Y₂PtNi₃Si₄ in No. 115, Pb substituting for Si (site 1 of 3), 1 in 16 by hybrid DFT (HSE06) => average DOS within approximately ±0.4 eV of the Fermi level 0.355 states/eV per atom
BaSr₂Cu in No. 160 by DFT (r2SCAN) => average DOS within approximately ±0.4 eV of the Fermi level 1.004 states/eV per atom
InGa₄P₂N₂Sb in No. 8 by optPBE-vdW (remark: doubtful: it includes the strain energy of another functional's geometry) => excess enthalpy over a mechanical mixture of Cm InGa₄P₄Sb and Cm InGa₄N₄Sb 41.12 meV/atom
NaCd₂GaO₄ in No. 121, neutral O-site vacancy, 40-atom cell, from the pure elements by optPBE-vdW (remark: doubtful: it includes the strain energy of another functional's geometry) => energy of formation 3.16 eV
Ti₂In₅ in No. 127 by DFT (PBEsol) => average DOS within approximately ±0.4 eV of the Fermi level 0.661 states/eV per atom
Ba₈Ca in No. 139 by DFT (PBEsol) => average DOS within approximately ±0.2 eV of the Fermi level 1.648 states/eV per atom, single-crystal elastic constant C11 21.02 GPa, single-crystal elastic constant C12 -2.30 GPa, single-crystal elastic constant C13 7.84 GPa, single-crystal elastic constant C33 11.86 GPa, single-crystal elastic constant C44 9.99 GPa
Pb₆S₅Te (100) surface in No. 12, 10.4 Å film by sX-LDA => ionisation energy 4.44 eV
Ce₂YCd₉ in No. 71 by PET-OMat-S (machine-learned potential) => G_VRH 20.84 GPa, Hill-averaged Young's modulus 54.96 GPa, maximum phonon frequency at Γ (simulation cell) 151.6 cm⁻¹, excess enthalpy over a mechanical mixture of Fm3̄m CeCd₃ and Fm3̄m YCd₃ 0.685 meV/atom, VRH Poisson's ratio 0.318, polycrystalline longitudinal sound velocity 3.153 km s⁻¹
Nb₃S₄ in No. 176, Zn substituting for Nb, 1 in 12 by hybrid DFT (HSE06) => average DOS within approximately ±0.4 eV of the Fermi level 0.225 states/eV per atom
Hf₂GaN in No. 194, neutral O at an interstitial site, 32-atom cell by DFT (PBEsol) => average DOS within approximately ±0.4 eV of the Fermi level 0.297 states/eV per atom
MnFe₂Ni in No. 156 by MS0 (remark: doubtful: it includes the strain energy of another functional's geometry) => E_form 0.19 eV per atom
PbSbO2I in P21/m, (010) surface, 10.6 Å film by hybrid DFT (HSE06) => ionisation energy 5.92 eV
FePd₈Cu₂ in No. 12 by PBEsol+DMFT => maximum dynamically screened moment of a d shell in the paramagnetic state 3.057 μB, largest instantaneous d-electron local moment 3.152 μB
MgZrSi₂O₇ in No. 5, neutral Si-site vacancy, 33-atom cell, from the pure elements by MACE-MPA-0+D3(BJ) (machine-learned potential) => energy of formation 14.42 eV
ordered HgAl₁.₅Ga₀.₅Se₂Te₂ in No. 5 by DFT (r2SCAN) => hole effective mass (harmonic mean over directions) 0.318 m_e, excess enthalpy over a mechanical mixture of C2 HgGa₂Se₂Te₂ and C2 HgAl₂Se₂Te₂ 0.512 meV/atom
Ga₃AlNAs₃ in No. 6, neutral Ga-site vacancy (site 2 of 3), 32-atom cell by DFT (r2SCAN) => average outward displacement of the defect's nearest neighbors -0.313 Å, maximum host-atom displacement Δr_max 0.416 Å
Cu₃AuLi₁₆ in No. 87 by MACE-MPA-0 (machine-learned potential) => atomic volume 16.4 A^3/atom
BaSeS in No. 63, neutral Ba-site vacancy, 30-atom cell, from the pure elements by HSE06+D3(BJ) (remark: doubtful: it includes the strain energy of another functional's geometry) => energy of formation 7.04 eV
MoSi₅C₆ in No. 156, neutral Si-site vacancy (site 1 of 5), 48-atom cell by DFT (PBEsol) => average DOS within approximately ±0.4 eV of the Fermi level 0.218 states/eV per atom
CoNi₇Si₂Ge₂ in No. 6, Fe substituting for Ni (next to 1 Co, 1 Ge, 7 Ni and 4 Si), 1 in 14 by DFT (r2SCAN) => substitutional energy 1.04 eV
2H-tungsten ditelluride in No. 194, 2D slab, 3 layers by rev-vdW-DF2 => ionisation energy 4.85 eV
hexagonal Ti₃Sn (101̄0) surface, 15.2 Å film by rev-vdW-DF2 => average DOS within approximately ±0.2 eV of the Fermi level 1.359 states/eV per atom
KAgInCl₆ in No. 5 by hybrid DFT (HSE06) (remark: doubtful: it includes the strain energy of another functional's geometry) => E_form -1.12 eV per atom
MnCoO₄ in No. 12, 2D slab, 3 layers by optB86b-vdW (remark: doubtful) => vacuum work function 7.83 eV